Simulation summary

Within r2SCAN meta-GGA, La2Ni4BiAs3 (P-4m2) is found to have a volume per atom of 18.3 Å3/atom.
calcium-ferrite-type CaGa2O4 (Pnma) was studied in r2SCAN meta-GGA, where its elastic tensor component C44 equals 100 GPa, its elastic tensor component C55 equals 106 GPa and its elastic tensor component C66 equals 88.7 GPa.
orthorhombic Li4IBr2Cl (Pmn21, orthorhombic) was studied in r2SCAN+rVV10 shifted to the HSE06 gap, where its direct absorption edge (α = 1 μm⁻¹) equals 5.98 eV, its calculated energy difference ΔE (absorption onset minus band gap) equals 0.04 eV, its direct absorption edge (α = 10 μm⁻¹) equals 6.63 eV, its direct optical absorption coefficient α at λ = 589 nm equals 0.00 per μm and its ideal solar conversion efficiency of a 0.5 micron thick PV cell without phonon-assisted absorption equals 0.0 %.
Within r2SCAN meta-GGA, Ti8Mo2Ir (C2/m) is found to have a real part of the dielectric function at 633 nm of 1.4 and an imaginary permittivity ε″ at 633 nm of 24.
Within r2SCAN+rVV10, HfI3 (P63/mcm) is found to have an average net Bader charge per Hf atom of 1.69 e and an average net Bader charge per I atom of -0.56 e.
ZrRu3Ga2 (P-3m1) was studied in r2SCAN meta-GGA, where its number of electrons in occupied 4p states per Ga atom equals 2.1 and its gallium 4p band centre (filled states only, Fermi level at zero) equals -3.31 eV.
tetragonal Mg3Ga2 (P4/mbm, tetragonal) was studied in r2SCAN meta-GGA, where its unscreened intraband plasma energy equals 6.98 eV, its minimum unscreened plasma energy over polarizations equals 5.51 eV, its lowest plasmon energy equals 12.80 eV, its localised surface plasmon Q factor (−ε1/ε2) for 633 nm light equals 0.99, its absorptance averaged over the solar spectrum in the opaque limit equals 21 % and its luminous transmittance T_lum for a 10 nm thin film equals 16 %.
hexagonal Sc2Sn (P63/mmc, hexagonal) was studied in r2SCAN meta-GGA, where its volume per atom equals 22.7 Å3/atom.
Within r2SCAN meta-GGA, rhombohedral LaRhPd2Ga4 (R-3m, rhombohedral) is found to have an Im ε_inter at ħω = 3 eV of 11 and an Im ε_inter at ħω = 5 eV of 7.8.
Ra2PuS6 (P42/nmc) was studied in HSE06 hybrid DFT, where its calculated Eg^dir equals 1.55 eV.
Within r2SCAN meta-GGA, tetragonal Hf2WFe5B2 (P4/mbm, tetragonal) is found to have a density of states at the Fermi level with spin-orbit coupling of 0.09 per eV per atom and a cohesive energy Ec including the spin-orbit interaction of 5.75 eV/atom.
orthorhombic Sc4BiS2 (Cmcm, orthorhombic) was studied in r2SCAN meta-GGA, where its real part of the dielectric function at 633 nm equals -0.43 and its imaginary permittivity ε″ at 633 nm equals 13.
Within r2SCAN meta-GGA, TiS (P-6m2) is found to have a number of electrons in occupied 3d states per Ti atom of 3.0, a titanium 3d band centre (filled states only, Fermi level at zero) of -2.55 eV, a number of electrons in occupied 3p states per S atom of 4.6 and a sulfur 3p band centre (filled states only, Fermi level at zero) of -5.27 eV.
tetragonal CuNi2F6 (P42/mnm, tetragonal) was studied in r2SCAN+U, where its volume per atom equals 11.1 Å3/atom.
Within r2SCAN shifted to the HSE06 gap, orthorhombic BiCuO3 (Pnma, orthorhombic) is found to have a calculated energy difference ΔE (absorption onset minus band gap) of 0.06 eV, a direct absorption edge (α = 10 μm⁻¹) of 1.70 eV, a direct optical absorption coefficient α at λ = 589 nm of 16 per μm and an ideal solar conversion efficiency of a 0.5 micron thick PV cell without phonon-assisted absorption of 28.5 %.
orthorhombic BaZn2As2 (Fddd, orthorhombic) was studied in r2SCAN+rVV10, where its number of electrons in occupied 4p states per As atom equals 4.8 and its VBM-referenced center of mass of the occupied As 4p partial DOS equals -2.72 eV.